compound, symmetry, system, theory, remark, result
tetragonal Zr3RuIr2Sn3, I-4m2, -, r²SCAN, -, magnetic moment per atom 0.1 μB per atom
tetragonal ThPtAsN, P4/nmm, -, r²SCAN, -, ΔE_f -1.3 eV atom⁻¹
Li5Yb2SnBi2, I4mm, -, r²SCAN+rVV10, -, magnetic moment per atom 0.0 μB per atom
Fe3P4Se2, P21/c, -, HSE06, -, calculated direct band gap 1.91 eV
tetragonal Tl3CoCl5, I4/mcm, -, r²SCAN+U, -, mass density 5.52 g/cm³; signed distance to the hull of all other phases (positive above) -8 meV atom⁻¹
trigonal CsAu5Se3, P-3m1, -, PBE, -, ΔE_f -0.3 eV atom⁻¹
monoclinic CaMgO2, P2_1/m, spin polarization neglected, r²SCAN+U, -, calculated direct band gap 5.06 eV
YO(OH), P21/m, -, HSE06, -, calculated direct band gap 5.84 eV
Li2TiN2, C2/c, -, HSE06, -, ΔE_f -1.1 eV atom⁻¹
tetragonal LaIrSi, P4/nmm, spin polarization neglected, PBE, -, mass density 9.09 g/cm³; cohesive energy E_c 6.31 eV atom⁻¹; DOS at E_F 0.22 per eV per atom
rhombohedral TlFeO2, R-3c, -, r²SCAN+rVV10, -, calculated bandgap energy 2.2 eV
fcc TbH3, -, -, PBE, -, mean atomic volume 9 A^3/atom
cubic W6AlGe, Pm-3, -, PBE, -, mean atomic volume 16 A^3/atom
orthorhombic K2CoAs2, Amm2, "double counting: fixed, kelvin: 600", "PBEsol+DMFT at 600 K with a fixed double counting, paramagnetic", -, effective mass enhancement from dynamical mean-field theory 2.5; DMFT Sommerfeld coefficient C_el/T per formula unit 44.4 mJ/(mol K²); largest long-lived local moment along one axis in paramagnetic DMFT 0.9 Bohr magnetons; max. local √⟨m_z²⟩ (DMFT) 1.54 Bohr magnetons
hexagonal LiScGe, P-62m, -, PBE, -, ΔE_f -0.7 eV atom⁻¹
rhombohedral Cu3TiTe2, R-3m, -, HSE06+D3, -, calculated bandgap energy 0.0 eV
orthorhombic YCo2In, Pmma, -, r²SCAN, the magnetic order is undecided, site magnetic moment (max.) 1.92 Bohr magnetons; saturation magnetisation μ_0M_s 0.00 T; abs((N_↑ − N_↓)/(N_↑ + N_↓)) at E_F 0.0 %; energy gain of the FM state over the most stable alternative spin configuration -2.3 meV per magnetic atom
rhombohedral TlMnTe2, R3m, -, r²SCAN, -, site magnetic moment (max.) 4.16 Bohr magnetons; saturation magnetisation μ_0M_s 0.40 T; abs((N_↑ − N_↓)/(N_↑ + N_↓)) at E_F 87 %; energy gain of the FM state over the most stable alternative spin configuration 62 meV per magnetic atom
orthorhombic TiVN, Pnma, -, r²SCAN, -, mass density 5.58 g/cm³; cohesive energy E_c 6.00 eV atom⁻¹; DOS at E_F 0.23 per eV per atom
monoclinic Mn3Cr2O8, C2/m, -, r²SCAN, -, site magnetic moment (max.) 3.58 Bohr magnetons; saturation magnetisation μ_0M_s 0.95 T; abs((N_↑ − N_↓)/(N_↑ + N_↓)) at E_F 100 %; energy gain of the FM state over the most stable alternative spin configuration -14.8 meV per magnetic atom
triclinic Ba5Tm3TaO12, P1, -, "a learned potential, on a structure that the potential relaxed and DFT didn't", -, "equilibrium volume V_0 from ML force field relaxation only (no DFT relaxation) 17.67 A^3/atom; ΔE_f with both energy and relaxation from an ML potential instead of DFT -3.318 eV atom⁻¹; ML-potential decomposition energy (negative if stable, structure relaxed by the potential and not by DFT) 157 meV atom⁻¹"
triclinic Fe3Mo2Cl12, P1, -, r²SCAN+U+rVV10, -, mean atomic volume 22 A^3/atom
cubic CaZrNi4, F-43m, -, r²SCAN, -, mass density 7.14 g/cm³; signed distance to the hull of all other phases (positive above) 111 meV atom⁻¹; cohesive energy E_c 4.62 eV atom⁻¹; DOS at E_F 0.39 per eV per atom
LiMn2HS2, I-4m2, -, r²SCAN, -, ΔE_f -0.9 eV atom⁻¹